* CuPd5Te8 (space group No. 216): r²SCAN+rVV10 (remark: metallic, and in good metals electrons carry most of the heat) bulk modulus divided by modulus of rigidity 4.77, P-wave velocity V_P 3.65 km s⁻¹, transverse sound velocity 1.48 km s⁻¹, average speed of sound 1.67 km s⁻¹, Debye temperature (Θ_D) 171 K, κ_ph,min 0.43 W/m-K
* KHgSb (space group P63/mmc): r²SCAN+rVV10 bulk modulus divided by modulus of rigidity 1.55, P-wave velocity V_P 2.83 km s⁻¹, transverse sound velocity 1.67 km s⁻¹, average speed of sound 1.85 km s⁻¹, Debye temperature (Θ_D) 171 K, κ_ph,min 0.33 W/m-K
* SrPdBi3 (space group No. 31): r²SCAN+rVV10 (remark: metallic, and in good metals electrons carry most of the heat) bulk modulus divided by modulus of rigidity 5.30, P-wave velocity V_P 2.77 km s⁻¹, transverse sound velocity 1.08 km s⁻¹, average speed of sound 1.22 km s⁻¹, Debye temperature (Θ_D) 118 K, κ_ph,min 0.29 W/m-K
* Na2CaP2S6·8H2O (space group No. 15): r²SCAN+rVV10 bulk modulus divided by modulus of rigidity 2.47, P-wave velocity V_P 4.83 km s⁻¹, transverse sound velocity 2.48 km s⁻¹, average speed of sound 2.78 km s⁻¹, Debye temperature (Θ_D) 360 K, κ_ph,min 1.0 W/m-K
* LaMgFeSnO6 (space group No. 7): r²SCAN+U bulk modulus divided by modulus of rigidity 2.19, P-wave velocity V_P 6.76 km s⁻¹, transverse sound velocity 3.60 km s⁻¹, average speed of sound 4.03 km s⁻¹, Debye temperature (Θ_D) 526 K, κ_ph,min 1.5 W/m-K
* Ti2VAg (space group No. 123): r2SCAN (remark: metallic, and in good metals electrons carry most of the heat) bulk modulus divided by modulus of rigidity 3.23, P-wave velocity V_P 4.99 km s⁻¹, transverse sound velocity 2.34 km s⁻¹, average speed of sound 2.63 km s⁻¹, Debye temperature (Θ_D) 308 K, κ_ph,min 0.83 W/m-K
* FeGeF4 (space group No. 15): r²SCAN+U+rVV10 bulk modulus divided by modulus of rigidity 2.14, P-wave velocity V_P 3.25 km s⁻¹, transverse sound velocity 1.74 km s⁻¹, average speed of sound 1.95 km s⁻¹, Debye temperature (Θ_D) 241 K, κ_ph,min 0.65 W/m-K
* Li2Pt(OH)6 (space group P-3): r²SCAN+rVV10 bulk modulus divided by modulus of rigidity 1.58, P-wave velocity V_P 4.48 km s⁻¹, transverse sound velocity 2.62 km s⁻¹, average speed of sound 2.91 km s⁻¹, Debye temperature (Θ_D) 447 K, κ_ph,min 1.4 W/m-K
* Sc3RhInAl2Ge2 (space group Amm2): r2SCAN (remark: metallic, and in good metals electrons carry most of the heat) bulk modulus divided by modulus of rigidity 1.48, P-wave velocity V_P 6.04 km s⁻¹, transverse sound velocity 3.60 km s⁻¹, average speed of sound 3.99 km s⁻¹, Debye temperature (Θ_D) 452 K, κ_ph,min 1.1 W/m-K
* Sc2CoSi3 (space group No. 8): r2SCAN (remark: metallic, and in good metals electrons carry most of the heat) bulk modulus divided by modulus of rigidity 1.77, P-wave velocity V_P 7.06 km s⁻¹, transverse sound velocity 4.00 km s⁻¹, average speed of sound 4.45 km s⁻¹, Debye temperature (Θ_D) 534 K, κ_ph,min 1.4 W/m-K
* Y2CoNiZn (space group No. 44): r2SCAN (remark: metallic, and in good metals electrons carry most of the heat) bulk modulus divided by modulus of rigidity 2.53, P-wave velocity V_P 4.53 km s⁻¹, transverse sound velocity 2.30 km s⁻¹, average speed of sound 2.58 km s⁻¹, Debye temperature (Θ_D) 291 K, κ_ph,min 0.73 W/m-K
* AgGeSbO5 (space group No. 15): r2SCAN bulk modulus divided by modulus of rigidity 2.71, P-wave velocity V_P 5.29 km s⁻¹, transverse sound velocity 2.63 km s⁻¹, average speed of sound 2.95 km s⁻¹, Debye temperature (Θ_D) 376 K, κ_ph,min 1.1 W/m-K
* Ca2MgPt3Zn4 (space group No. 115): r2SCAN (remark: metallic, and in good metals electrons carry most of the heat) bulk modulus divided by modulus of rigidity 3.33, P-wave velocity V_P 3.84 km s⁻¹, transverse sound velocity 1.78 km s⁻¹, average speed of sound 2.00 km s⁻¹, Debye temperature (Θ_D) 224 K, κ_ph,min 0.58 W/m-K
* Sc4PtGa12 (space group Im-3m): r2SCAN (remark: metallic, and in good metals electrons carry most of the heat) bulk modulus divided by modulus of rigidity 1.75, P-wave velocity V_P 4.97 km s⁻¹, transverse sound velocity 2.83 km s⁻¹, average speed of sound 3.15 km s⁻¹, Debye temperature (Θ_D) 364 K, κ_ph,min 0.89 W/m-K
* BaSr2Al (space group No. 99): r2SCAN (remark: metallic, and in good metals electrons carry most of the heat) bulk modulus divided by modulus of rigidity 1.37, P-wave velocity V_P 3.20 km s⁻¹, transverse sound velocity 1.95 km s⁻¹, average speed of sound 2.15 km s⁻¹, Debye temperature (Θ_D) 179 K, κ_ph,min 0.31 W/m-K
* Heusler GdAu2In: r2SCAN (remark: metallic, and in good metals electrons carry most of the heat) bulk modulus divided by modulus of rigidity 4.36, P-wave velocity V_P 3.13 km s⁻¹, transverse sound velocity 1.31 km s⁻¹, average speed of sound 1.49 km s⁻¹, Debye temperature (Θ_D) 159 K, κ_ph,min 0.42 W/m-K